First-principles data

With GLLB-SC, we obtain for tetragonal ZrHf3O8 (P-42m) a calculated band gap of 7.61 eV.
Calculations on monoclinic Sn2SSe3 (C2) with PET-OMat-S (machine-learned potential) (remark: doubtful: it relaxed to a cell whose proportions differ from the given one's by over 8%) yield a bulk modulus of 9 GPa.